DFT results

formula & symmetry & functional & remark & energy relative to the composition-weighted average of Mg$_2$GeO$_4$ and Zn$_2$GeO$_4$ in their Cmc21 forms [meV atom⁻¹] \\
\hline
Mg$_3$ZnGe$_2$O$_8$ & No. 8 & DFT-LDA & doubtful: it includes the strain energy of another functional's geometry & 1.518 \\